Simulation summary

* α-quartz SiO₂ (101̄0) slab, vicinal silanol coverage 7.6 nm⁻², etch step (*O)SiF3 + HF(g) → *OH + SiF4(g) (HF breaking the last Si-O back bond, with a neighbouring group of the surface as the proton's relay; once the site has reacted with 2 HF), 1.31 nm² surface cell: HSE06-D3(BJ)//r²SCAN+rVV10 (remark: r2SCAN+rVV10 missed its lab check on barriers; a better way to the gas may need less; a higher saddle may lie on the way; other bonds change too; the saddle covers only a later part of the step) overall energy barrier (largest increase from any state to a subsequent one, including desorption) 0.77 eV